{"formula": "VCoSb", "sg": "F4̄3m, #216", "case": "(1 0 0) facet", "xc": "DFT (r2SCAN)", "work function Φ [eV]": 4.0}
{"formula": "Fe₂Co", "sg": "I4/mmm, #139", "case": "(1 1 0) facet", "xc": "DFT (r2SCAN)", "work function Φ [eV]": 4.9}
{"formula": "SrRh2O4", "sg": "Pmmn", "case": "(010) surface", "xc": "DFT (r2SCAN)", "work function Φ [eV]": 2.1}
{"formula": "Sc₂ZrN", "sg": "Immm, #71", "case": "(1 0 3) facet", "xc": "r2SCAN+rVV10", "work function Φ [eV]": 3.2}
{"formula": "Y2Ni4Ga3", "sg": "Cmce", "case": "(101) surface, no spin", "xc": "DFT (r2SCAN)", "work function Φ [eV]": 4.1}
{"formula": "Co₁₄Ni", "sg": "P4₂/mnm, #136", "case": "(1 1 0) facet", "xc": "DFT (r2SCAN)", "work function Φ [eV]": 4.7}
{"formula": "Mg₆PtAg₅", "sg": "Cmmm, #65", "case": "(1 0 0) facet", "xc": "DFT (r2SCAN)", "work function Φ [eV]": 4.1}
{"formula": "Zr₃Co₄Ge₄", "sg": "Immm, #71", "case": "(1 1 4) facet", "xc": "DFT (r2SCAN)", "work function Φ [eV]": 4.3}